amorphous-phase InGaZnO4, O atom (neighbours In at 2.08 Å (which has 5 O), In at 2.12 Å (4 O), In at 2.38 Å (4 O); H at 2.25 Å; 2.16 Å from the defect) at an O vacancy holding one H (charge -1; as H on metal; the missing O was bonded to 3 In and 1 Ga; nearest metals In at 1.6 Å, In at 1.8 Å, In at 2.2 Å, Zn at 3.5 Å and Ga at 3.6 Å) by r²SCAN ΔSCF (remark: not checked against measurements; a learned potential made the glass; metals trap two of the electrons, and in HSE06 such forms are almost never as stable as charge +1; without the cell's charged background, about 0.2 eV higher per unit of positive charge) => core-level O 1s binding-energy shift (relative to its element's mean in the defect-free film) -1.23 eV
SiO2 on Si(001), O atom (bonded to 2 Si at 1.62 to 1.66 Å with an angle of 156°; 2.5 Å from the defect's centre; 0.3 Å into the amorphous SiO2 from the interface) at an O vacancy (charge 0; 0.5 Å into the amorphous SiO2 from the interface) in a stack by HSE06 ΔSCF (remark: atoms' shifts narrowly missed their lab check; one small model of the interface) => core-level O 1s binding-energy shift (relative to the same atom without the defect) -0.23 eV
clean (-111) face of HfO2 in the monoclinic phase, O atom (in C2H3O2; bonded to C, and to Hf of the surface; one of 2 alike) of reacted acetic acid (split into C2H3O2 (on Hf) and H (on O)), surface coverage 0.76 nm⁻² by HSE06 ΔSCF on r²SCAN+rVV10 geometries (remark: not checked against measurements; other products may be lower) => core-level O 1s binding-energy shift (relative to O bonded to C in gaseous AcOH) -0.94 eV
alpha-aluminum oxide [R-3c, rhombohedral], Si_Al–Si_Al complex, charge -2, atom: O with 1 Si at 1.64 Å and 2 Al at 1.84 to 1.85 Å, 1.6 Å from the defect by PBEsol ΔSCF on r²SCAN geometries (remark: such values missed their lab check) => core-level O 1s binding-energy shift (relative to the perfect crystal) -0.23 eV
hydroxylated monoclinic ZrO2(-111) surface (4.5 bridging OH/nm²), O atom (in HO2; bonded to H and O, and to Zr of the surface; donating an H bond to O) of reacted H2O2 (split into HO2 (on Zr) and H (on O)), surface coverage 0.75 nm⁻² by PBEsol ΔSCF on r²SCAN+rVV10 geometries (remark: not checked against measurements; other products may be lower; less sure, as electrons probably drifted into a level that the hole pulls down) => core-level O 1s binding-energy shift (relative to O bonded to H and O in gaseous H2O2) -2.95 eV
Ir(111)-(2×2)-O (θ = 1/4, fcc sites), O atom (bonded to Ru) of intact adsorbed RuO4, surface coverage 0.98 nm⁻² by PBEsol ΔSCF on r²SCAN+rVV10 geometries (remark: not checked against measurements; a bond of the surface opens) => core-level O 1s binding-energy shift (relative to O bonded to Ru in gaseous RuO4, after adding the adsorbate-free surface's work function) -4.13 eV
silanol-terminated SiO2 (α-cristobalite, (101) face) with 4.9 single ≡Si–OH sites per nm², O atom (in C6H20HfN3O3Zr; bonded to H, Zr and Hf) of the adsorbed product of the step Zr-O-H* + Hf(NMe2)4 → Zr-O-Hf(NMe2)3* + HNMe2 (earlier: ZrCl4 binds at O-H and loses Cl as HCl, then H2O replaces the grafted group's Cl with OH, releasing HCl (three times)), surface coverage 0.61 nm⁻² by r²SCAN ΔSCF on r²SCAN+rVV10 geometries (remark: not checked against measurements; the product may have lower forms) => core-level O 1s binding-energy shift (relative to O bonded to 2 H in gaseous H2O) -2.22 eV, initial-state part of the O 1s shift (relative to O bonded to 2 H in gaseous H2O) 0.58 eV, final-state (screening) part of the O 1s shift (relative to O bonded to 2 H in gaseous H2O) -2.80 eV
amorphous indium gallium zinc oxide with an atomic ratio of In:Ga:Zn = 2:1:3, O atom (neighbours Zn at 1.95 Å (which has 4 O), Zn at 2.02 Å (4 O), In at 2.14 Å (5 O), In at 2.35 Å (5 O)), melt-quench model no. 2, without defects by LAK ΔSCF on r²SCAN geometries (remark: not checked against measurements; a learned potential made the glass) => core-level O 1s binding-energy shift (relative to its element's mean in the defect-free film) 0.36 eV
HfO2/SiO2 doped with Al on (001)-oriented Si, O atom (bonded to 2 Si at 1.60 to 1.67 Å with an angle of 137°; 3.2 Å from the defect's centre; 1.0 Å into the amorphous SiO2 from the Si/SiO2 interface at the channel's lower face) at a Si dangling bond (backed by three Si) (charge -1; 0.4 Å into the Si from the Si/SiO2 interface at the channel's lower face) in a stack by r²SCAN ΔSCF on HSE06 geometries (remark: atoms' shifts narrowly missed their lab check; one small model of the interface) => core-level O 1s binding-energy shift (relative to the mean line inside the amorphous SiO2 on the channel's upper face without the defect) -1.14 eV
amorphous InGaZn4O7 capped with amorphous Al2O3, O atom (bonded to 1 H at 0.97 Å, 1 Al at 1.88 Å and 1 Zn at 1.92 Å; bonded to the added H; 0.3 Å into the amorphous Al2O3 from the interface) at an O vacancy with added 2 H (charge +4; 0.3 Å into the amorphous InGaZn4O7 from the interface) in a stack by HSE06 ΔSCF (remark: atoms' shifts narrowly missed their lab check; one small model of the interface; includes a wider rearrangement of the stack; atoms move off their sites; the passivant doesn't stay bonded at the defect) => core-level O 1s binding-energy shift (relative to the same atom without the defect) 2.92 eV
HfZrO4 [Pc], F on O's site next to a vacancy of O, polar orthorhombic phase, Hf and Zr in alternate (001) planes, charge +1, on the O site with 2 Hf at 2.12 to 2.24 Å and 2 Zr at 2.15 to 2.26 Å and the O site with 2 Hf at 2.04 to 2.13 Å and 1 Zr at 2.17 Å, atom: O with 2 Hf at 2.11 to 2.15 Å and 2 Zr at 2.18 to 2.23 Å, 2.7 Å from the defect by r²SCAN ΔSCF (remark: such values missed their lab check) => core-level O 1s binding-energy shift (relative to the same site in the perfect crystal) 0.35 eV, core-level O 1s binding-energy shift (relative to the mean over O's sites in the perfect crystal) 0.57 eV, initial-state part of the O 1s shift (relative to the same site in the perfect crystal) 0.40 eV, final-state (screening) part of the O 1s shift (relative to the same site in the perfect crystal) -0.05 eV
amorphous In-Ga-Zn oxide (In:Ga:Zn = 1:1:2), O atom (neighbours Ga at 1.86 Å (which has 4 O), Zn at 2.06 Å (4 O), In at 2.12 Å (6 O), In at 2.23 Å (6 O)), defect-free, quenched sample 5 by HSE06 ΔSCF on r²SCAN geometries (remark: not checked against measurements; a learned potential made the glass) => core-level O 1s binding-energy shift (relative to its element's mean in the defect-free film) 0.46 eV
sinoite (disilicon dinitride oxide), point defect H_i, charge -1, atom: O with 2 Si at 1.61 to 1.66 Å, 2.2 Å from the defect by PBEsol ΔSCF on r²SCAN geometries (remark: such values missed their lab check) => core-level O 1s binding-energy shift (relative to the perfect crystal) -1.42 eV
amorphous indium gallium zinc oxide with an atomic ratio of In:Ga:Zn = 1:3:6, O atom (neighbours Zn at 1.88 Å (which has 4 O), Zn at 1.99 Å (4 O), Zn at 2.03 Å (4 O), Zn at 2.09 Å (4 O); 3.8 Å from the defect) at an O vacancy (charge 0; the missing O was bonded to 2 Ga and 2 Zn; nearest metals Ga at 1.4 Å, Ga at 1.6 Å, Zn at 2.1 Å, Zn at 2.5 Å and Zn at 3.3 Å) by r²SCAN ΔSCF (remark: not checked against measurements; a learned potential made the glass) => core-level O 1s binding-energy shift (relative to its element's mean in the defect-free film) -0.33 eV
amorphous-phase Ga2O3, O atom (neighbours Ga at 1.88 Å (which has 4 O), Ga at 1.88 Å (4 O), Ga at 1.97 Å (4 O); 2.52 Å from the defect) at an O vacancy holding one H (charge +1; as H on metal; the missing O was bonded to 3 Ga; nearest metals Ga at 1.7 Å, Ga at 1.9 Å, Ga at 2.5 Å, Ga at 3.1 Å and Ga at 3.5 Å) by LAK ΔSCF on r²SCAN geometries (remark: not checked against measurements; a learned potential made the glass; without the cell's charged background, about 0.2 eV higher per unit of positive charge) => core-level O 1s binding-energy shift (relative to its element's mean in the defect-free film) 0.23 eV
amorphous-phase In2O3, O atom (neighbours In at 2.11 Å (which has 5 O), In at 2.15 Å (5 O), In at 2.27 Å (6 O), In at 2.36 Å (6 O)), melt-quench model no. 1, without defects by HSE06 ΔSCF on r²SCAN geometries (remark: not checked against measurements; a learned potential made the glass) => core-level O 1s binding-energy shift (relative to its element's mean in the defect-free film) 0.09 eV